According to r2SCAN with semicore states, an In atom (bonded to 6 O at 2.07 to 2.52 Å) in amorphous indium gallium oxide with an atomic In:Ga ratio of 1:1 (defect-free, quenched sample 2) (remark: such values missed their lab check, which had only other elements; a learned potential made the glass) has a ¹¹⁵In nuclear quadrupole coupling constant (C_Q) of 167 MHz.